| Compound | Symmetry | Case | Method | Remark | Result |
|---|---|---|---|---|---|
| gas-phase DEA channel Au(CO) + e⁻ → Au⁻ + CO | - | - | B2GP-PLYP-D3(BJ)//ωB97X-D3(BJ) | not checked against measurements | thermochemical onset at 0 K -1.51 eV |
| Si(111) surface with each topmost Si atom bonded to one H atom | - | etch step (*Si)GeF3 + HF(g) → *SiH + GeF4(g) (HF breaking the last Ge-Si back bond), 1.15 nm² cell | r²SCAN+rVV10 | - | d(Si–H) of the new bond in the product 1.50 angstrom |
| V_O with added F near the a-HfO2/a-In3GaZn2O8 interface | - | 0.1 Å into the amorphous HfO2 from interface 1 | hybrid DFT (HSE06) | one site in one model; a lower structure may be missing; not checked against measurements | energy required to remove the F atom to a free atom, with the Fermi level at the VBM of amorphous In3GaZn2O8 2.16 eV; binding energy of F relative to a free F atom (positive if bound), Fermi level at midgap of amorphous In3GaZn2O8 3.29 eV; binding energy E_b referenced to an isolated F atom, positive for a bound state, for the Fermi level at the conduction band minimum of amorphous In3GaZn2O8 4.42 eV |
| (110)-oriented NiAl with Al(N(CH3)2)2Cl adsorbed on its Al/Ni-terminated surface | - | - | detailed balance with unit sticking on optB88-vdW//rev-vdW-DF2 | the same calculation in rev-vdW-DF2 missed its lab check on binding energies | lg(k_des/s⁻¹) at T = 200 °C -9.0; lg(k_des/s⁻¹) at T = 300 °C -4.0; lg(k_des/s⁻¹) at T = 400 °C -0.5 |
| O dangling bond (backed by two Hf) with F in place of the O near the interface of amorphous HfO2 on monolayer WSe2 | - | 1.5 Å into the amorphous HfO2 from interface 1 | HSE06+D3(BJ) | one site in one model; shallow levels aren't counted | stable charge state across the band gap of monolayer WSe2 0.00 e |
| wurtzite GaN with Be on 25% of the cation sites and Hf on 25% of the cation sites | - | stress-free, one quasi-random Ga24Be12Hf12N48 cell | DFT (LDA) | not checked against measurements | static dielectric constant perpendicular to c at fixed strain 11.99; static dielectric tensor component ε_33 at fixed strain 19.17 |
| β-silicon nitride | P6_3/m | point defect As_{Si}, net spin 1 μB at charge 0 and 0 μB at charge -1, in a metastable form at charge 0 | DFT (r2SCAN) | it has rearranged away from the named sites; one charge is never the lowest (negative U); such values missed their lab check | PL FWHM (0 K, electron capture, initial charge 0) 0.66 eV |
| boron nitride | F-43m | point defect Cr_{B}, charge +1, 2 unpaired electrons | DFT (r2SCAN) | - | off-centre shift of chromium relative to the lattice site 0.00 angstrom |
| Zr7As4 | C2/m | r2SCAN structure, axes b < c < a | r²SCAN + Boltzmann transport with a constant relaxation time | this method missed its lab check on Hall coefficients for a constant mean free path; a component's sign depends on the scattering that is assumed; so anisotropic that a polycrystal's value can lie far from the mean | orientation-averaged normal Hall coefficient at 295 K (low field, negative for n-type conduction) 4.75 ×10⁻¹⁰ m³/C |
| gas-phase dissociative electron attachment e⁻ + Fe(dmbd)(CO)2 → Fe(dmbd)(CO)⁻ + CO | - | dmbd: 2,3-dimethylbutadiene | PBE0-D3(BJ)//ωB97X-D3(BJ) | not checked against measurements; a ground state's spin is unsure | thermochemical onset at 0 K 0.38 eV |
| 3C-SiC | F-43m | I on C's site, with the pure elements as reservoirs | hybrid DFT (HSE06) | not checked against measurements | ΔH_f (E_F = E_VBM + E_g/2) 7.61 eV; most stable charge state with the Fermi level at midgap 3 e; formation energy at the VBM for charge state +3 4.27 eV; formation energy at the VBM for charge state +2 5.64 eV; formation energy at the VBM for charge state +1 7.37 eV |
| the reaction C2H5* → C2H4* + H* on Al/Rh-terminated RhAl(110) | - | - | r²SCAN+rVV10//rev-vdW-DF2 | the same calculation in rev-vdW-DF2 missed its lab check | activation energy from the adsorbed reactant 0.41 eV |
| gas-phase dissociation Te(tBu)F⁺ → TeF⁺ + tBu | - | - | ωB97M-V//ωB97X-D3(BJ) | not checked against measurements | energy of dissociation at 0 K 3.19 eV |
| C2H2 adsorbed on α-quartz SiO2(0001) with 9.7 geminal silanols per nm² | - | coverage 0.70 per nm², intact | r²SCAN+rVV10 | - | E_def(surface) 0.02 eV; ΔE_def of the adsorbate 0.00 eV; interaction energy between the deformed adsorbate and the deformed surface -0.27 eV; E_ads,nl (nonlocal dispersion part of the adsorption energy) -0.12 eV; change in zero-point energy upon adsorption 0.03 eV; highest harmonic wavenumber of the adsorbate 3501 cm^-1 |
| free pair of neutral neon and rubidium atoms | - | lowest electronic state found, spin-unrestricted | scalar-relativistic r²SCAN | - | number of unpaired electrons (n_α − n_β) at r = 0.2 Å 3; number of unpaired electrons (n_α − n_β) at r = 0.25 Å 3; number of unpaired electrons (n_α − n_β) at r = 0.3 Å 3; number of unpaired electrons (n_α − n_β) at r = 0.35 Å 1; number of unpaired electrons (n_α − n_β) at r = 0.4 Å 1; number of unpaired electrons (n_α − n_β) at r = 0.45 Å 1 |
| interstitial Si in amorphous Ta4N5 | - | relaxed from the largest voids, mean over sites | PBEsol on r²SCAN geometries | the same calculation in r2SCAN missed its lab check; a learned potential made the glass; the glass settled further at some sites; single hops understate the barrier to diffusion | energy barrier of the most facile single hop 0.92 eV; saddle-point energy of the lowest-barrier hop relative to bulk Si 1.15 eV |
| dissociation of adsorbed AlH(CH2CHCH2) into adsorbed Al(CH2CHCH2) and H on the Al/Co-terminated CoAl(110) surface | - | - | rev-vdW-DF2 | this method puts whole depositions too far uphill | reaction energy E_rxn, non-interacting separate adsorbates -0.51 eV |
| Ge-H scission by F⁻(aq) (SiGe model cluster: Ge(SiH3)F2-H) | - | 3 further explicit waters, etchant at 1 mol/L, associative path | DLPNO-CCSD(T)/CBS//B3LYP-D4 plus ωB97M-V/SMD solvation | this method missed its lab check; ωB97M-V's barriers for Ge and SiGe are far above those from measured etch rates | Gibbs free energy barrier at 25 °C (largest rise from the reactants or any preceding minimum) 171.6 kJ mol⁻¹; log10(k_Eyring/s⁻¹) per bond at 25 °C with 1 mol/L etchant -17.3 |
| amorphous In-Zn oxide (In:Zn = 1:2) | - | Zn atom (bonded to 4 O; 3.82 Å from the defect) at interstitial H (charge -1; as a hydroxyl; nearest metals Zn at 2.3 Å, Zn at 2.4 Å, Zn at 2.5 Å, In at 2.8 Å and Zn at 3.0 Å) | LAK on r²SCAN geometries | such values missed their lab check; a learned potential made the glass; metals trap two of the electrons, and in HSE06 such forms are almost never as stable as charge +1 | ⁶⁷Zn quadrupole coupling constant (C_Q) -11.4 MHz |
| 3.0×10²¹ cm⁻³ Sn-doped SiC (polytype 4H, P63mc, C-site dopant fraction 6.25%) | - | periodic array of neutral dopants, site beside 4 Si (hexagonal), at the undoped r2SCAN lattice, site symmetry 3m, no spin-orbit coupling | DFT (r2SCAN) | not checked against measurements; another form is close in energy, and other methods may prefer it; the doped cell is a semimetal | energy shift upon doping of the lowest component of the split valence band maximum -0.339 eV; spectral weight of the lowest VBM-derived level 69 %; doping-induced shift of the second-lowest VBM-derived level 2.510 eV; spectral weight in the next-to-lowest level arising from valence band edge splitting 7 %; shift on doping of the third-lowest level into which the valence band edge splits 3.103 eV; spectral weight of the third-lowest level into which the valence band edge splits 8 % |
| gaseous Zn(OSiH3)⁺ | - | singlet, cation of: (siloxo)zinc | ωB97X-D3(BJ) | the ion is at best metastable | ZPE correction 0.797 eV; smallest harmonic wavenumber 74 cm^-1; highest harmonic frequency 2314 cm^-1 |
| (2,4-dimethylpentadienyl)(ethylcyclopentadienyl)ruthenium adsorbed on bare RuO2(110) | - | coverage 0.85 per nm², intact | rev-vdW-DF2 | - | minimum C-Ru distance between adsorbate C and surface Ru 2.24 angstrom |
| Ruddlesden-Popper Sr2TiO4 with 1 Hf for Ti in 4 formula units | - | stress-free, space group P4/m, the ideal Ruddlesden-Popper cell's axes a ≤ b, single domain at 0 K and fixed strain | DFT (LDA) | the same calculation in r2SCAN+rVV10 missed its lab check | Tr(ε_static)/3 58.5; static dielectric tensor component ε_aa 78.7; static dielectric constant along b 78.7; zero-frequency relative permittivity for E ∥ c 18.0 |
| W–O bond cleavage in WO2(OH)-OWO2OH (a cluster model of WO3) by HF together with H3O⁺ in aqueous solution | - | 3 further explicit waters, etchant at 1 mol/L, its parts already together, a path on which the metal first binds the new group | LC-ωPBE-D3(BJ)/SMD//B3LYP-D4 | this method missed its lab check; includes the metal's uptake of water; the metal may hold too few waters; forms with a further bridge, which can be much lower, were left out | Gibbs free energy of the product complex relative to the separated reactants at 25 °C -34.8 kJ mol⁻¹ |